Computed values

Q: What does r²SCAN+rVV10 give for LiUSnS4 (space group Imma)?
A: The sizes of spin moments (with spin-orbit coupling, U) is 1.54 μB and the net spin moment (with spin-orbit coupling) is 1.57 μB per formula unit.

Q: What does r²SCAN+rVV10 give for Rb3CrPu2Se6 (space group C2/m, no. 12)?
A: The sizes of spin moments (with spin-orbit coupling, Cr) is 3.14 μB, the sizes of spin moments (with spin-orbit coupling, Pu) is 4.62 μB and the net spin moment (with spin-orbit coupling) is 12.70 μB per formula unit.